We ran HSE06 on r2SCAN geometries on a Zn atom (bonded to 4 O; 2.51 Å from the defect) at interstitial H (charge -1; as H on metal; nearest metals Zn at 1.8 Å, In at 1.9 Å, Zn at 2.5 Å, In at 3.4 Å and Zn at 3.5 Å) in non-crystalline InGaZnO$_4$ formed by cooling at 3 kelvin per picosecond (remark: such values missed their lab check; a learned potential made the glass; usually not the lowest form at this charge; includes a lasting rearrangement of the glass) and found that its C_Q (e²qQ/h) of ⁶⁷Zn is -16.5 MHz.